Computed values

monoclinic In4AlP4Bi [Cm, no. 8] by PBEsol+D3 -> formation enthalpy -0.2 eV per atom